DFT results

According to AM05, a 2D form of SnInBiTe4 (remark: doubtful) has an electron affinity χ of 4.79 eV. According to HSE06 hybrid DFT, rhombohedral rubidium lead trichloride (RbPbCl3) in R-3 ((11-20) in-plane biaxial strain of +1.6%, no out-of-plane cell relaxation) has a calculated direct band gap of 4.786 eV, a strain energy Es of 1.230 meV atom⁻¹ and a mean in-plane normal stress in the tension-positive convention of 0.415 GPa. According to MS1, In4Cd3 in R-3m (remark: doubtful) has a mean density of states in a window of roughly ±0.2 eV centred on EF of 0.433 states/eV per atom. At the WC level, monoclinic AuIn4P2 in C2/m shows a mean density of states in a window of roughly ±0.2 eV centred on EF of 0.365 states/eV per atom.